DFT results

When monoclinic Co4Ni2Pd3 (C2/m, monoclinic) is calculated with r2SCAN, the Co 3d projected DOS at the Fermi level (states/eV per Co atom) is 0.72, the Ni 3d projected DOS at the Fermi level (states/eV per Ni atom) is 0.80 and the Pd 4d projected DOS at the Fermi level (states/eV per Pd atom) is 0.36. When tetragonal CeNi2P2 (I4/mmm, tetragonal) is calculated with r2SCAN, the Ce 5d projected DOS at the Fermi level (states/eV per Ce atom) is 0.26, the Ce 4f projected DOS at the Fermi level (states/eV per Ce atom) is 0.97, the Ni 3d projected DOS at the Fermi level (states/eV per Ni atom) is 0.33 and the P 3p projected DOS at the Fermi level (states/eV per P atom) is 0.16. We ran r2SCAN on LiYb3Cd2 (P-3m1) and found that its Yb 5d projected DOS at the Fermi level (states/eV per Yb atom) is 0.90, its Yb 4f projected DOS at the Fermi level (states/eV per Yb atom) is 0.87 and its Cd 4d projected DOS at the Fermi level (states/eV per Cd atom) is 0.011. When Ta3Mo (Cmmm) is calculated with r2SCAN, the Ta 5d projected DOS at the Fermi level (states/eV per Ta atom) is 0.87 and the Mo 4d projected DOS at the Fermi level (states/eV per Mo atom) is 0.65. We ran r2SCAN on monoclinic Pd3Pt3Au2 (C2/m, monoclinic) and found that its Pd 4d projected DOS at the Fermi level (states/eV per Pd atom) is 1.39, its Pt 5d projected DOS at the Fermi level (states/eV per Pt atom) is 1.64 and its Au 5d projected DOS at the Fermi level (states/eV per Au atom) is 0.33. We ran r2SCAN on orthorhombic CaCuIn4 (Cmcm, orthorhombic) and found that its Ca 3d projected DOS at the Fermi level (states/eV per Ca atom) is 0.27, its Cu 3d projected DOS at the Fermi level (states/eV per Cu atom) is 0.064, its In 5s projected DOS at the Fermi level (states/eV per In atom) is 0.086 and its In 5p projected DOS at the Fermi level (states/eV per In atom) is 0.23. We ran r2SCAN on cubic Y2MgAg (Fm-3m, cubic) and found that its Y 4d projected DOS at the Fermi level (states/eV per Y atom) is 1.24 and its Ag 4d projected DOS at the Fermi level (states/eV per Ag atom) is 0.087. When hexagonal Ta2VMn3 (P6_3/mmc, hexagonal) is calculated with r2SCAN, the Ta 5d projected DOS at the Fermi level (states/eV per Ta atom) is 0.79, the V 3d projected DOS at the Fermi level (states/eV per V atom) is 0.75 and the Mn 3d projected DOS at the Fermi level (states/eV per Mn atom) is 0.68. When Ca2Pd7In12 (P-6) is calculated with r2SCAN, the Ca 3d projected DOS at the Fermi level (states/eV per Ca atom) is 0.28, the Pd 4d projected DOS at the Fermi level (states/eV per Pd atom) is 0.17, the In 5s projected DOS at the Fermi level (states/eV per In atom) is 0.053 and the In 5p projected DOS at the Fermi level (states/eV per In atom) is 0.36. When tetragonal SrPd2Al9 (I4_1/amd, tetragonal) is calculated with r2SCAN, the Sr 4d projected DOS at the Fermi level (states/eV per Sr atom) is 0.35, the Pd 4d projected DOS at the Fermi level (states/eV per Pd atom) is 0.18 and the Al 3p projected DOS at the Fermi level (states/eV per Al atom) is 0.25. We ran r2SCAN on AgAuAl (P-6m2) and found that its Ag 4d projected DOS at the Fermi level (states/eV per Ag atom) is 0.071, its Au 5d projected DOS at the Fermi level (states/eV per Au atom) is 0.10 and its Al 3p projected DOS at the Fermi level (states/eV per Al atom) is 0.38. When hexagonal Mg14VZn (P-6m2, hexagonal) is calculated with r2SCAN, the V 3d projected DOS at the Fermi level (states/eV per V atom) is 0.70 and the Zn 3d projected DOS at the Fermi level (states/eV per Zn atom) is 0.003. We ran r2SCAN on MgPt4ZnGa2 (R-3m) and found that its Pt 5d projected DOS at the Fermi level (states/eV per Pt atom) is 0.39, its Zn 3d projected DOS at the Fermi level (states/eV per Zn atom) is 0.011, its Ga 4s projected DOS at the Fermi level (states/eV per Ga atom) is 0.092 and its Ga 4p projected DOS at the Fermi level (states/eV per Ga atom) is 0.41. When CaMg14Sn (Amm2) is calculated with r2SCAN, the Ca 3d projected DOS at the Fermi level (states/eV per Ca atom) is 0.79, the Sn 5s projected DOS at the Fermi level (states/eV per Sn atom) is 0.042 and the Sn 5p projected DOS at the Fermi level (states/eV per Sn atom) is 0.47. We ran r2SCAN on trigonal TiTa3V8 (P3m1, trigonal) and found that its Ti 3d projected DOS at the Fermi level (states/eV per Ti atom) is 1.50, its Ta 5d projected DOS at the Fermi level (states/eV per Ta atom) is 0.69 and its V 3d projected DOS at the Fermi level (states/eV per V atom) is 1.05. We ran r2SCAN on trigonal La2Au4SnBi (P-3m1, trigonal) and found that its Bi 6p projected DOS at the Fermi level (states/eV per Bi atom) is 0.43.